EuNiSi2 (Cmcm), Sr at the Eu position, 1 out of 8 by MACE-MPA-0 (machine-learned potential) (remark: not the ground state) → substitution energy E_sub 0.68 eV
Ir3Pt (P4/mmm), Fe at the Pt position, 1 out of 8 by optB88-vdW → mean density of states in a window of roughly ±0.4 eV centred on EF 1.061 states/eV per atom, spin polarization near the Fermi level 1.19 %, net magnetic moment of the simulation cell (spin only) 2.995 Bohr magnetons, maximum atom-resolved spin moment 2.775 Bohr magnetons
CoPt2Zr (P4/mmm) by PBEsol+DMFT → largest persistent d-electron local moment in the paramagnet 0.606 Bohr magnetons, largest instantaneous d-shell moment m_inst 1.533 Bohr magnetons
NbS8Sn2Zr (Pm), Ga at the Sn position (site 2 of 2), 1 out of 8 by HSE12s → mean density of states in a window of roughly ±0.4 eV centred on EF 0.158 states/eV per atom
CrFLi2O2 (P-3m1) by N12 (remark: not the ground state) → maximum atom-resolved spin moment 2.746 Bohr magnetons
Cd3SSe2 (Cc), (010) surface, 12.7 Å film by HISS (remark: doubtful: it includes the strain energy of another functional's geometry) → γ_surf 0.40 J/m2
RhCo (P2/m), (001) surface, 6.3 Å film by GGA-PBEsol → γ_surf 2.29 J/m2
Hg5S3Se2 (C2), (100) surface, d_slab = 14.2 Å by HISS+SOC → calculated smallest valence-to-conduction band gap at the same k-point 1.686 eV
C4NbTaTi2 (Pmmm), B at the C position (next to 2 Ta and 4 Ti), 1 out of 16 by GGA-PBEsol → mean density of states in a window of roughly ±0.4 eV centred on EF 0.291 states/eV per atom
PtAu4Ag (Cmc21), neutral Ag vacancy, 36-atom cell by r²SCAN → average outward relaxation of the first-neighbor shell around the defect -0.048 angstrom, largest host-atom relaxation distance 0.140 angstrom
InAl2B2As5 (R3m), (11-20) surface, 5.7 Å film by r²SCAN → γ_surf 0.44 J/m2
α-PbO2-type GeO2 (Pbcn), vanadium at the Ge position, 1 out of 8 by r²SCAN → substitution energy E_sub -2.27 eV
Al5NbNiRu5 (I-4m2) by HSE06 → mean density of states in a window of roughly ±0.4 eV centred on EF 0.290 states/eV per atom
Ag2As2Rb4S7Se (P1), widely separated impurity pair by HSE06 → calculated widest band gap in the vicinity of the Fermi level 2.542 eV, calculated energy separation between the highest filled and lowest empty states 2.542 eV, energy of the pair relative to the two isolated defects 0.001 eV
MoPt2Se8V (P2) by LDA (remark: doubtful: it includes the strain energy of another functional's geometry) → formation energy from the elements -0.43 eV/atom
As3LaP3Y5 (Cm) by AM05 → mean density of states in a window of roughly ±0.4 eV centred on EF 0.136 states/eV per atom
Ti3Rh4Ni (P4/mmm) by r²SCAN → calculated E_gap 0.00 eV
Ag3Al2Cu3 (Pmm2) by MACE-MPA-0 (machine-learned potential) → mean atomic volume 14.9 A^3/atom
Nb3WMo2 (Cm), (010) surface, 9.6 Å film by HISS → calculated E_gap 0.00 eV
AgCuLaY (P4mm) by GGA-PBEsol (remark: without LO-TO splitting) → highest phonon wavenumber at q = 0 (without LO–TO splitting) 144 1/cm
imiterite Ag2HgS2, (010) surface, d_slab = 15.7 Å by r2SCAN+SOC → calculated E_gap 1.04 eV
Hf3S3Se2Te (R3) by HSEsol → calculated E_gap 0.98 eV
HfN3Y2 (P-3m1), neutral C in an interstitial position, 24-atom cell, chemical potentials of the pure elements by r²SCAN → E_f 3.90 eV
Y4Ag (I4/mmm), neutral Ag interstitial, 25-atom cell, Ag-rich by MS-B86bl (remark: doubtful: it includes the strain energy of another functional's geometry) → E_f 0.35 eV
CaInPt2 (P63/mmc), (10-10) surface, d_slab = 3.9 Å by SevenNet-0 (machine-learned potential) → γ_surf 1.02 J/m2
CoMnNi3Pd3 (P4mm), Zn at the Ni position (next to 2 Co, 2 Mn, 6 Ni and 2 Pd), 1 out of 12 by r2SCAN+rVV10 (remark: doubtful: the cells may be in different spin or electronic states, so their differences needn't come from the stated change) → substitution energy E_sub -0.63 eV
La2MgZn (P4/mmm), Hf at the La position, 1 out of 16 by HSE06 → mean density of states in a window of roughly ±0.4 eV centred on EF 0.756 states/eV per atom
Al4AsInP4 (R3m) by PET-OMAD-S+D3(BJ) (machine-learned potential) → stiffness matrix element C44 32.16 GPa, VRH Poisson's ratio 0.300, Vickers hardness HV from an empirical formula 5.602 GPa, polycrystalline longitudinal sound velocity 6.280 km/s, transverse wave speed cT in a polycrystalline solid 3.359 km/s, Debye temperature derived from elastic moduli 403.0 K
PtSe2Br2, neutral Se-on-Br antisite in a sheet, 20-atom cell by GGA-PBEsol (remark: doubtful) → IP 5.63 eV
Ir4Zn5 (I4/mmm), (110) surface, d_slab = 11.2 Å by HSEsol → calculated E_gap 0.00 eV
Cl4OsSc4 (C2/c), (110) surface, d_slab = 15.9 Å by GGA-PBEsol → conduction band minimum below the vacuum level 2.85 eV
C2Sc3 (P-3m1), neutral missing Sc atom (3-fold site), carbon-rich, 35 atoms/cell by r2SCAN+D3(BJ) → E_f 4.39 eV